First-principles data

| Crystal | Symmetry | Case | Method | DOS near E_F (about ±0.4 eV) [states/eV per atom] |
|---|---|---|---|---|
| Hf₃S₂SeTe₃ | Cm | - | rVV10 | 0.205 |
| pyrite-type PdSe₂ | - | lithium substituting for palladium (LiPd), 1 in every 8 substituted | r2SCAN+rVV10 | 0.525 |